First-principles data

Mo(110), with half a layer of O in threefold hollows (2×1), (dimethylamino)trimethylsilane adsorbed, 1.12 nm² cell by r²SCAN+rVV10 -> shortest distance from the molecule's N to the surface's Mo 2.72 Å, maximum relative elongation of the molecule's Si–N bonds on adsorption 5 %, net molecular charge in the adsorbed state (Bader partitioning) 0.10 e
native oxide of molybdenum, modeled as amorphous MoO3 with 4.1 OH per nm², pyridine adsorbed, supercell area of 1.46 nm² by r²SCAN+rVV10 (remark: one patch of a glass that a learned potential made) -> shortest distance from the molecule's N to the surface's Mo 2.28 Å, net molecular charge in the adsorbed state (Bader partitioning) 0.19 e